Formula  Space group  System  Theory  Remark  Result
VTe₂H  R3m, #160  isolated sheet, 1 layer thick  HSE06+D3  -  cleavage energy 0.35 J/m2
Ni₄Cu₃Zn  I4/mmm, #139  substitutional In impurity at the Zn site, 1 out of 4  r2SCAN+SOC  -  substitution energy 0.10 eV
MgAg₂GaF₇ weberite  -  substitutional O impurity at the F site (next to 1 Ga), 1 out of 28  r2SCAN-L  -  total spin magnetic moment of the cell 1 μ_B; maximum atom-resolved spin moment 0.333 μ_B
Zr₂Pd₂InBi  I-42d, #122  -  PET-OMAD-S (machine-learned potential)  -  isotropic shear modulus μ (Hill approximation) 48.57 GPa; modulus of elasticity (Hill average) 127.3 GPa; second-order elastic constant C11 171.4 GPa; second-order elastic constant C12 84.26 GPa; second-order elastic constant C13 81.24 GPa; second-order elastic constant C33 170.5 GPa
Sc₆BiSb₃Te₂  C2, #5  -  MACE-MPA-0 (machine-learned potential)  -  cell volume per atom 25.9 A^3/atom
CaGe₂As₂  R-3m, #166  isolated sheet, 2 layers thick  rVV10  -  VBM depth below vacuum 4.08 eV
Y₃IrNi₂Al₃  P-62m, #189  (10-10) face, 12.1 Å thick film  PET-OMat-S (machine-learned potential)  -  E_surf 1.26 J/m2
CaCu4Zn2  I4/mmm  -  r2SCAN+D4  -  electronic density of states near the Fermi level (within about 0.2 eV) 0.335 states/eV per atom
WSTe  P-6m2, #187  neutral S-on-W antisite (next to 6 S), 24-atom supercell  r2SCAN+D3(BJ)  -  mean outward relaxation of the nearest neighbours around the defect 0.077 Å; greatest distance moved by any host atom 0.094 Å
PdNi₇Ge₂Si₆  Pm, #6  neutral Ge-on-Ni antisite (next to 2 Ni, 2 Pd and 6 Si), 32-atom supercell  PBEsol  -  electronic density of states near the Fermi level (within about 0.4 eV) 0.356 states/eV per atom
Mg2Cd3SSe4  R3m  (11-20) surface, 4.2 Å film  TASK  -  VBM depth below vacuum 6.31 eV
VHf2Se4S2  C2/m  -  PET-OMat-S (machine-learned potential)  doubtful: it includes the strain energy of another functional's geometry  enthalpy of formation -1.14 eV atom⁻¹